FeO⁻ + Br dissociation channel of electron attachment to an isolated FeOBr molecule by ωB97M-V//ωB97X-D3(BJ) (remark: not checked against measurements; unsure, as CCSD(T) disagrees; spin-contaminated) => thermochemical threshold at 0 K 1.72 eV
gas-phase dissociative electron attachment e⁻ + RuMeF3 → RuMeF2 + F⁻ by B2GP-PLYP-D3(BJ)//ωB97X-D3(BJ) (remark: not checked against measurements; a ground state's spin is unsure) => thermochemical threshold at 0 K -0.16 eV
gas-phase dissociative ionization e⁻ + SnH2Et2 → SnHEt2⁺ + H + 2 e⁻ by CCSD(T)//ωB97X-D3(BJ) (remark: not checked against measurements) => thermochemical threshold at 0 K 9.79 eV
the gas-phase dissociative electron attachment e⁻ + In(OiPr)3 → In(OiPr)2 + OiPr⁻ by B2GP-PLYP-D3(BJ)//ωB97X-D3(BJ) (remark: not checked against measurements) => thermochemical threshold at 0 K 1.39 eV
the gas-phase dissociative ionization e⁻ + SiCl(NMe2)3 → Si(NMe2)3⁺ + Cl + 2 e⁻ by r2SCAN-D4//ωB97X-D3(BJ) (remark: not checked against measurements) => thermochemical threshold at 0 K 9.96 eV
gas-phase dissociative ionization e⁻ + Hf(NEtMe)2 → Hf(NEtMe) + NEtMe⁺ (rearranged) + 2 e⁻ by B2GP-PLYP-D3(BJ)//ωB97X-D3(BJ) (remark: not checked against measurements) => thermochemical threshold at 0 K 9.12 eV
dissociation of an isolated MoO2Cl2(AsH3) molecule into MoO2Cl(AsH3) and Cl⁻ upon capture of a free electron by PBE0-D3(BJ)//ωB97X-D3(BJ) (remark: not checked against measurements) => thermochemical threshold at 0 K -0.14 eV
dissociative electron ionisation of isolated SbH2(SiH3) to SbH(SiH3)⁺ + H + 2e⁻ (cation rearranged) by ωB97M-V//ωB97X-D3(BJ) (remark: not checked against measurements) => thermochemical threshold at 0 K 10.86 eV